Within LDA, Sr4CaCdPNBi2 [#99] is found to have a heat of formation of -0.99 eV/atom.
Within HSE06, Be8Hf3Zr [Fmmm] is found to have a heat of formation of -0.20 eV/atom.
Within WC, BaHBr2 [#10] (remark: doubtful: it includes the strain energy of another functional's geometry) is found to have a heat of formation of -1.77 eV/atom.
YHf4Ru5 [P4/mmm] was studied in PBEsol, where its heat of formation equals -0.67 eV/atom.
Nb2Ru [P-3m1] was studied in HSE06 (remark: doubtful: it includes the strain energy of another functional's geometry), where its heat of formation equals -0.37 eV/atom.
Within LDA, ZrSn2SSe5 [#8] (remark: doubtful: it includes the strain energy of another functional's geometry) is found to have a heat of formation of -0.65 eV/atom.
Within PBEsol, RhCo8 [#139] is found to have a heat of formation of 0.04 eV/atom.
Within WC, ordered Sr0.25Ca0.75Mg0.25Zn0.75 [#69] (remark: doubtful: it includes the strain energy of another functional's geometry) is found to have a heat of formation of -0.09 eV/atom.
MnFePd4Al8 [#10] was studied in r2SCAN, where its heat of formation equals -0.64 eV/atom.
Within SevenNet-0 (machine-learned potential), Cs2RbScF6 [Fm-3m] is found to have a heat of formation of -3.29 eV/atom.
Al4Ti3C6 [R-3m] was studied in PBEsol, where its heat of formation equals -0.40 eV/atom.
RuCo4Al5 [#65] was studied in r2SCAN (remark: doubtful: it includes the strain energy of another functional's geometry), where its heat of formation equals -0.61 eV/atom.
V8Au [I4/mmm] was studied in MACE-MPA-0 (machine-learned potential), where its heat of formation equals -0.02 eV/atom.
Ta2MoSi2C5 [P3m1] was studied in HSE06, where its heat of formation equals 0.16 eV/atom.
Within PBEsol, Cs2NiCl5 [#107] is found to have a heat of formation of -1.37 eV/atom.
Within r²SCAN-L, ordered MgHf0.5Ti1.5O5 [#8] (remark: doubtful: it includes the strain energy of another functional's geometry) is found to have a heat of formation of -3.27 eV/atom.
Within LDA, Ca2Ir4ZnGa3 [P-4m2] (remark: doubtful: it includes the strain energy of another functional's geometry) is found to have a heat of formation of -0.47 eV/atom.
La3In3Sc2O12 [#146] was studied in HSE06, where its heat of formation equals -2.85 eV/atom.
Ta4TiC5 [Immm] was studied in MACE-MPA-0 (machine-learned potential), where its heat of formation equals -0.73 eV/atom.
Fe2Rh2Pt5 [#69] was studied in PBEsol, where its heat of formation equals -0.13 eV/atom.
Within PET-OMat-S (machine-learned potential), ordered Cd0.5Zn0.5Si0.5Ge0.5As2 [#82] is found to have a heat of formation of -0.12 eV/atom.
Within r2SCAN, Sc3Pt4In [R-3m] is found to have a heat of formation of -1.19 eV/atom.
Within LDA, Ba2ZnAgPb2 [C2/m] (remark: doubtful: it includes the strain energy of another functional's geometry) is found to have a heat of formation of -0.40 eV/atom.
Within BEEF-vdW, Ba8Mg [#139] (remark: doubtful: it includes the strain energy of another functional's geometry) is found to have a heat of formation of 0.02 eV/atom.
Within PBEsol, Ti2FeCoSb2 [#160] is found to have a heat of formation of -0.56 eV/atom.
Ba2Au5Ga [#107] was studied in HSE06 (remark: doubtful: it includes the strain energy of another functional's geometry), where its heat of formation equals -0.54 eV/atom.
Within SG4, AlB2-type YB2 (remark: doubtful: it includes the strain energy of another functional's geometry) is found to have a heat of formation of -0.63 eV/atom.
Sc8ZrN6 [#148] was studied in HSE06, where its heat of formation equals -1.68 eV/atom.
Within BEEF-vdW, Ru3PtCu2Al2 [Fmmm] is found to have a heat of formation of -0.26 eV/atom.
Ti2Co3Ir2Pt [#12] was studied in MACE-MPA-0 (machine-learned potential), where its heat of formation equals -0.50 eV/atom.
TiHf6Zr2 [#38] was studied in HSE06, where its heat of formation equals 0.07 eV/atom.
Within HSE06, Li3BrI2 [#44] is found to have a heat of formation of -1.52 eV/atom.